Calculated properties

[HSE] In6GaAs7 (space group Cm), P substituting for As (site 3 of 7), 1 in 21: substitution energy = 0.05 eV
[GGA-PBEsol] diamond cubic tin, substitutional Se atom, 1 in 32: substitution energy = 0.51 eV
[GGA-PBEsol] CCdFO3Rb (space group P-6c2), K substitutional on Rb, 1 in 6: substitution energy = 0.00 eV
[GGA-PBEsol] N2Sc4Se3 (space group C2/m), As substitutional on N, 1 in 6: substitution energy = 2.43 eV